Simulation summary

Q: What does r2SCAN molecular dynamics give for one impact of a neutral 50 eV Ar atom on clean Mo(110) (target at 0 K, bombarded at normal incidence, line of incidence 1.56 and 1.68 Å from two Mo atoms in the top surface plane, depth zero at the highest host atom, negative on the vacuum side) (remark: one trajectory, not a mean)?
A: The kinetic energy of the target slab 0.8 fs into the simulation is 0.00 eV, the kinetic energy of the target slab 5 fs into the simulation is 0.00 eV, the kinetic energy of the target slab 9.2 fs into the simulation is 0.00 eV, the kinetic energy of the target slab 13.4 fs into the simulation is 0.00 eV, the kinetic energy of the target slab 17.7 fs into the simulation is 0.04 eV and the kinetic energy of the target slab 22.4 fs into the simulation is 0.71 eV.

Q: What does RPBE on r2SCAN+rVV10 geometries give for an MFM capacitor at V = 0 (film: Pca21 ZrO₂ (111), both electrodes: Ru (0001)) (6 cation planes thick, hcp Ru strained to fit the film, abrupt single-domain model, polarization counted from cubic fluorite, with 1/2 O removed for each outermost cation at its top interface, at the top electrode) (remark: the same calculation in r2SCAN+rVV10 missed its lab check; includes any change in the interface's bonding)?
A: The change in electron Schottky barrier height on polarization reversal (P away from minus toward the electrode) is -0.01 eV.

Q: What does r²SCAN give for a defect pair of F at an interstitial site and Ga-site Cd in alpha-GaN (charge -1, C1 but nearly Cs symmetry, local vibrational mode: the 4th highest of 8, mostly of atoms other than the defect's F, in a phonon gap) (remark: its lab check passed, but had no case like this)?
A: The ν_harm(¹⁵N) − ν_harm(¹⁴N) for substitution of one N at a distance of 2.42 Å from the defect F is -12.2 cm-1.

Task: estimate the r²SCAN result for a Zn atom (bonded to 4 O; 3.97 Å from the defect) at an O vacancy (charge 0; the missing O was bonded to 1 Ga and 2 Zn; nearest metals Zn at 1.3 Å, Ga at 1.6 Å, Ga at 2.8 Å, Zn at 2.9 Å and Zn at 3.4 Å) in amorphous indium gallium zinc oxide with an atomic ratio of In:Ga:Zn = 1:3:6 (remark: not checked against measurements; a learned potential made the glass; with the core hole its sign may differ).
Answer: Zn 1s binding energy shift without final-state effects, relative to the Zn average in the defect-free film 0.38 eV and initial-state contribution to the Zn 1s binding energy shift, referenced to the same atom with no defect present 0.04 eV

Q: What does CCSD(T)//ωB97X-D3(BJ) give for the gas-phase dissociative electron attachment e⁻ + Al(CH2SiMe3)Cl2 → AlCl2⁻ + CH2SiMe3 (remark: not checked against measurements)?
A: The minimum energy thermochemically required for the reaction at 0 K is 1.32 eV.

Q: What does r2SCAN-D4/SMD//B3LYP-D4 give for the reaction of the OH⁻ anion with TaO(OH)₂–OTaO(OH)₂ (model compound for Ta₂O₅) that cleaves the Ta–O linkage in water (reactants plus 6 explicit H2O, etchant conc. 1 M, hydrolysis route) (remark: this method missed its lab check; the metal has fewer neighbors than in many solids, so may react far more easily than its film; the metal may hold too few waters; ωB97M-V's barriers on metals are below measured ones; forms with a further bridge, which can be much lower, were left out)?
A: The overall free-energy barrier ΔG‡ (25 °C, largest climb from the reactants or any earlier minimum) is 59.0 kJ mol⁻¹ and the log10 of the Eyring rate constant per bond (s⁻¹) at 25 °C and 1 M etchant is 2.5.

Task: estimate the HSE06//r2SCAN+rVV10 result for the removal of one surface atom as SiF(g) on 4H-SiC(000-1), with one H on each top C atom, after replacing 12.2 H per nm² by F (0.98 nm² cell) (remark: not checked against measurements; a rebuilt layer, which a real surface needn't reach; an upper bound; on the hexagonally stacked one of this polytype's two terraces).
Answer: minimum removal energy over the sites sampled, any ligands coming from the surface 7.51 eV

Task: estimate the r²SCAN result for an As-vacancy complex in diamond (C) (overall spin moment 2 μB when the defect charge is +1, 1 μB when it is 0) (remark: from an extrapolated curve; such barriers missed their lab check, and real ones can be far lower).
Answer: Eb (Marcus), hole capture, q = 0 0.15 eV

Q: What does RPBE give for VN in Fm-3m (in tension along [111], other stresses relaxed) (remark: in r2SCAN the structure is unstable, or nearly so, even before it's strained)?
A: The true stress in tension at 45% strain is 98.7 GPa, the true stress in tension at 47.5% strain is 99.4 GPa, the true stress in tension at 50% strain is 99.6 GPa, the true stress in tension at 52.5% strain is 99.4 GPa, the true stress in tension at 55% strain is 98.6 GPa and the true stress in tension at 57.5% strain is 97.0 GPa.

Task: estimate the r2SCAN ΔSCF on r2SCAN+rVV10 geometries result for an N atom (bonded to C and W, and to Cu of the surface) of intact adsorbed W(NtBu)2(NMe2)2 on clean Cu(111) (surface coverage 0.67 nm⁻²) (remark: not checked against measurements).
Answer: core-level N 1s binding-energy shift (relative to N bonded to C and W in gaseous W(NtBu)2(NMe2)2, after adding the adsorbate-free surface's work function) 0.36 eV, initial-state part of the N 1s shift (relative to N bonded to C and W in gaseous W(NtBu)2(NMe2)2, after adding the adsorbate-free surface's work function) 2.39 eV and final-state (screening) part of the N 1s shift (relative to N bonded to C and W in gaseous W(NtBu)2(NMe2)2, after adding the adsorbate-free surface's work function) -2.03 eV

Q: What does RPBE on rescaled rev-vdW-DF2 geometries give for a single Sn_Si substitutional defect in the first atomic layer of C54-TiSi₂(131) with mixed Si/Ti termination (cell edges a₀ < b₀ < c₀) (remark: the same calculation in rev-vdW-DF2 missed its lab check on pure metals)?
A: The substitution energy referenced to solid α-Sn and solid Si is -0.02 eV and the ΔE_seg (this site minus the equivalent site at 4.6 Å depth) is -1.45 eV.

Task: estimate the r2SCAN+rVV10 result for Ru at the Rh(111)/bilayer graphene coincidence interface (solute substituted into the most highly compressed Rh site, one per 0.81 nm², 13:16 surface cells matched, rotation angle 13.9°, graphene strains -1.6% and -1.6%) (remark: not checked against measurements; an idealized interface, with no sites tried inside the graphene).
Answer: E_seg vs. substitutional solute in bulk Rh (E_seg < 0: segregation favored) -0.11 eV

Task: estimate the PBEsol result for CuBe in Pm3̄m, No. 221 (fully relaxed (112)[1̄1̄1] shear deformation).
Answer: shear stress based on instantaneous area at a shear strain γ of 31.5% 4.65 GPa

Task: estimate the r2SCAN+rVV10 result for Al,Ta:Hf₀.₅Zr₀.₅O₂, orthorhombic Pbcn, 6.25% Al + 6.25% Ta on cation sites (epitaxially strained to the (001) plane of the polar phase at -2% biaxial strain, in its own lowest-energy orientation, single Hf₁₄Zr₁₄Al₂Ta₂O₆₄ SQS).
Answer: effective coordination number around Ta 5.8, mean bond length of tantalum atoms 1.980 angstrom, effective coordination number around O 2.9 and mean bond length of oxygen atoms 2.064 angstrom

Q: What does HSE06 on r2SCAN geometries give for a Ga atom (bonded to 4 O; 2.35 Å from the defect) at interstitial H (charge +1; as a hydroxyl; nearest metals Ga at 2.3 Å, Ga at 2.5 Å, Ga at 2.5 Å, Ga at 2.7 Å and Zn at 2.8 Å) in a-GaZnO (Ga:Zn = 2:1) (remark: such values missed their lab check; a learned potential made the glass; includes a lasting rearrangement of the glass)?
A: The ⁷¹Ga quadrupole coupling constant (C_Q) is -16.5 MHz.

Task: estimate the r2SCAN molecular dynamics result for one impact of a neutral 25 eV Ar atom on α-quartz SiO2(0001) with 9.7 geminal silanols per nm², after adding 5.6 HCl per nm² (incident along the normal, aimed at a point 0.1 Å from the highest Si atom, on a line that passes 1.22 Å from Cl 0.6 Å above the top and 0.10 Å from Si 1.1 Å below the top, slab at 0 K, depths below the host's highest atom, negative above it) (remark: one trajectory, not a mean).
Answer: distance from the projectile to the nearest atom at 1.2 fs 3.68 angstrom, distance from the projectile to the nearest atom at 7.1 fs 3.07 angstrom, distance from the projectile to the nearest atom at 13 fs 2.50 angstrom, distance from the projectile to the nearest atom at 19 fs 2.03 angstrom, distance from the projectile to the nearest atom at 24.1 fs 1.87 angstrom and distance from the projectile to the nearest atom at 26.9 fs 1.92 angstrom

Task: estimate the HSE06 ΔSCF on r2SCAN+rVV10 geometries result for a surface Zr atom (bonded to 6 O, and to Se of the adsorbate; 0.8 Å below the adsorbate-free surface's top heavy atom; one of 2 alike) beside reacted H2Se (split into HSe (on Zr) and H (on O)) on clean monoclinic ZrO₂(1̄11) surface (surface coverage 0.75 nm⁻²) (remark: its lab check passed, but had no case like this; other products may be lower; less sure for a transition metal in a compound).
Answer: XPS chemical shift of Zr 3d5/2 from the substrate component -0.26 eV

Task: estimate the PBEsol result for Y-doped layered hexagonal Al₀.₆₇Sc₀.₃₃N (16.7% of cation sites, layers held flat) (pinned to the wurtzite polymorph's (0001) surface mesh, biaxial in-plane strain of +2%, cation disorder from a single Al₂₄Sc₁₆Y₈N₄₈ SQS) (remark: not checked against measurements).
Answer: lattice parameter a 3.481 angstrom and c-axis lattice constant 4.518 angstrom

Task: estimate the r²SCAN result for an O atom (bonded to 3 Ga; 1.97 Å from the defect) at an O vacancy holding two H (charge +2; as one H on metal and a hydroxyl; the missing O was bonded to 2 In and 2 Ga; nearest metals Ga at 1.9 Å, Ga at 2.4 Å, In at 2.5 Å, In at 3.0 Å and In at 3.4 Å) in amorphous indium gallium zinc oxide with an atomic ratio of In:Ga:Zn = 2:3:1 (remark: not checked against measurements; a learned potential made the glass; without the cell's charged background, about 0.2 eV higher per unit of positive charge; with the core hole its sign may differ).
Answer: O 1s binding energy shift without final-state effects, relative to the O average in the defect-free film 0.89 eV and initial-state contribution to the O 1s binding energy shift, referenced to the same atom with no defect present 0.23 eV

Task: estimate the PBEsol on HSE06 geometries result for a defect pair of O-site N and Hf-site Al in HfZrO₄ in Pc, No. 7 (polar orthorhombic phase, Hf and Zr in alternate (001) planes, charge -1, spin 1/2, on the O site with 2 Hf and 1 Zr at a mean 2.11 Å, about C1 symmetry, nucleus: O with 2 Zr at 2.04 to 2.14 Å and 1 Hf at 2.13 Å, 2.89 Å from the atom with the most spin) (remark: this charge is never the stable one).
Answer: isotropic hyperfine parameter a for ¹⁷O -7.20 MHz, ¹⁷O anisotropic HFCC A_aniso (A∥ = A_iso + 2A_aniso) -3.82 MHz, ¹⁷O quadrupole coupling constant 1.55 MHz and atomic spin population (Voronoi partitioning) 0.023 electrons

Task: estimate the HISS result for W on Ga's site with added H near the interface of amorphous Al2O3 on β-Ga2O3(-201) (β-Ga₂O₃, d = 7.0 Å from interface 1) (remark: one site in one model; shallow levels aren't counted; the passivant doesn't stay bonded at the defect; its depth differs with its charge).
Answer: most stable charge state q with Fermi level at the valence-band maximum of β-Ga₂O₃ 4 e and stable charge with the Fermi level at the CBM of β-Ga₂O₃ 0.00 e

Q: What does r²SCAN give for an In atom (bonded to 6 O; to 5 O without the defect; 2.74 Å from the defect) at interstitial H (charge -1; as a hydroxyl; nearest metals In at 2.7 Å, In at 2.7 Å, In at 2.9 Å, In at 3.3 Å and In at 3.3 Å) in a-InZnO (In:Zn = 5:1) (remark: not checked against measurements; a learned potential made the glass; metals trap two of the electrons, and in HSE06 such forms are almost never as stable as charge +1; includes a lasting rearrangement of the glass; without the cell's charged background, about 0.2 eV higher per unit of positive charge; with the core hole its sign may differ)?
A: The In 1s binding energy shift without final-state effects, relative to the In average in the defect-free film is -0.29 eV and the initial-state contribution to the In 1s binding energy shift, referenced to the same atom with no defect present is -0.18 eV.

Task: estimate the r2SCAN+rVV10 on rescaled r2SCAN geometries result for interstitial I in IrSi in Pnma (another low site, I takes a site of Si and pushes that atom out, I next to 6 Ir and 2 Si, host Si displaced off the lattice sites, 0.12 Å from the nearest ideal Si site) (remark: not checked against measurements; the lowest interstitial has a host atom off its site, which may take a high barrier to reach; the small cell strains the interstitial, raising its energy).
Answer: ΔE without ZPE vs. the lowest-energy r2SCAN site (I next to 6 Ir and 3 Si, host Si off-lattice) 0.08 eV

Q: What does r²SCAN give for B-site Rh in TaB₂ in P6/mmm, No. 191?
A: The QTAIM atomic charge q(Rh) is -1.38 e, the μ(Rh) is 0 μ_B, the relaxation volume is 14.2 Å³ and the d_min(Rh-B) is 1.98 angstrom.

Q: What does r²SCAN give for a Ga atom (bonded to 5 O; to 4 O without the defect; 2.35 Å from the defect) at interstitial H (charge +1; as a hydroxyl; nearest metals Ga at 2.3 Å, Ga at 2.4 Å, Ga at 2.7 Å, Ga at 2.9 Å and Ga at 3.1 Å) in a-GaZnO (Ga:Zn = 5:1) (remark: not checked against measurements; a learned potential made the glass; without the cell's charged background, about 0.2 eV higher per unit of positive charge; with the core hole its sign may differ)?
A: The Ga 1s binding energy shift without final-state effects, relative to the Ga average in the defect-free film is -0.13 eV and the initial-state contribution to the Ga 1s binding energy shift, referenced to the same atom with no defect present is 0.34 eV.

Task: estimate the r2SCAN+rVV10 result for a shorted PbTiO₃-based FeCAP (P4mm phase, (001) orientation) with Au(001) electrodes (17 cation layers with PbO termination, fcc Au coherently strained to the film in-plane, ideal abrupt interfaces, single domain, interface at the tail of P) (remark: not checked against measurements; the electrode is strained by up to 5.7%).
Answer: distance between the film's outermost cation plane and the first electrode plane 2.69 angstrom, rumpling of the electrode's first atomic plane 0.32 angstrom, net charge of the nearer electrode half by Bader partitioning, normalised to interface area 0.94 e/nm², average Bader charge per O atom in the film's outermost O layer -1.15 e and maximum O–cation rumpling at the film's termination (positive for O outward) 0.35 angstrom

Q: What does transition-state theory on HSE06-D3(BJ)//r2SCAN+rVV10 give for the ligand transfer F* + SiI4 → I* + SiFI3, which hands I to a top La atom (originally bonded to 9 F) on LaF₃ (0001) (1.33 nm² slab cell) (remark: r2SCAN+rVV10 missed its lab check on barriers; other bonds change too)?
A: The lg(r/s⁻¹) per free surface site at 350 °C, starting from the gas at a pressure of 1 Torr is 4.1, the log10 k_ads→TS (s⁻¹) at 150 °C, adsorbed state as reactant is 6.5, the log10 k_ads→TS (s⁻¹) at 250 °C, adsorbed state as reactant is 7.6 and the log10 k_ads→TS (s⁻¹) at 350 °C, adsorbed state as reactant is 8.4.

Q: What does HSE06 give for Al-site Cr in alpha-Al₂O₃ in R3̄c, No. 167 (charge +1, spin 1, about C1 symmetry, nucleus: Cr with 6 O at 1.84 to 1.96 Å, part of the defect and with the most spin)?
A: The atomic spin population (Voronoi partitioning) is 1.950 electrons, the PAW-sphere s spin population of the atom is 0.016 electrons, the local p-channel spin population (PAW-sphere projection) is 0.023 electrons and the d-projected spin magnetization within the atom's PAW sphere is 1.938 electrons.

Task: estimate the TASK on r2SCAN geometries result for AlN in the P63mc structure containing 6.7×10²⁰ tellurium impurities per cubic centimeter on 1.39% of the nitrogen lattice positions (supercell with periodic neutral dopants, lattice constants from r2SCAN for the undoped host, m site, no spin-orbit) (remark: not checked against measurements).
Answer: calculated first moment of the majority-spin Te p-derived in-gap band, measured from the VBM 0.69 eV, calculated lower band edge of the majority-spin Te p defect band within the gap, above EV 0.48 eV, calculated top of the majority-spin Te p level in the gap above the valence band edge 0.89 eV, majority-spin Te p gap-state occupancy 100 % and Te-projected weight of the majority-spin Te p level within the bandgap 40 %

Task: estimate the PBEsol result for Mo occupying Si sites at the coincidence-lattice interface of tetragonal WSi₂(110) against Ti-terminated TiN(111) (one solute per 0.71 nm² of interface, lattice-matched at 4:9 surface cells with a 0.2° twist, mismatch strain of 1.2% and 0.4% taken up by TiN) (remark: not checked against measurements; an idealized interface, with no sites tried inside the TiN).
Answer: min E_seg vs. substitutional solute in bulk WSi₂ (E_seg < 0: segregation favored) -2.50 eV

Task: estimate the r²SCAN result for substitutional S on the Zn site at the Zn-core 30° Shockley partial in ZnS in F4̄3m, No. 216 (Burgers vector 1/6⟨112⟩, line along ⟨110⟩, glide plane (111), core structure: glide set, unreconstructed, one defect per 15.2 Å of line).
Answer: S nearest-neighbour distance at the dislocation core (q = -2) 2.08 angstrom, net atomic charge of S at the dislocation core from Löwdin population analysis, charge state -2 -0.50 e, lowest-energy site to core center distance (q = -2) 1.1 angstrom and excess Voronoi cell volume in the defect-free core at its preferred segregation site (charge state -2) 14.1 %

Task: estimate the LAK on r2SCAN geometries result for an In atom (with a share of the trapped electrons; neighbours O at 2.12, 2.15 and 2.20 Å; nearest metal Zn at 2.73 Å; 4.56 Å from the defect) at interstitial H (charge -1; as a hydroxyl; nearest metals Zn at 2.4 Å, Zn at 2.6 Å, Zn at 2.7 Å, Zn at 2.9 Å and Zn at 3.0 Å) in amorphous In-Zn oxide (In:Zn = 1:5) (remark: such values missed their lab check, which had only other elements; a learned potential made the glass; it may ionize in a larger cell; metals trap two of the electrons, and in HSE06 such forms are almost never as stable as charge +1).
Answer: nuclear quadrupole interaction constant C_Q(¹¹⁵In) -247 MHz and electric field gradient asymmetry parameter 0.58